Q: What does HISS give for interstitial H near the amorphous-SiO2-on-amorphous-InGaZnO4 interface (model 2) (0.4 Å into the amorphous SiO2 from interface 2, bonded to 1 O at charge +1, bonded to 1 Zn at charge -1) (remark: one site in one model; one charge is only metastable; the H stays a proton, with its electrons on the stack's own atoms; its depth differs with its charge; the same calculation in HSE06 missed its lab check)?
A: The E(+1/0) − EV, with EV of amorphous InGaZnO4 is 5.35 eV.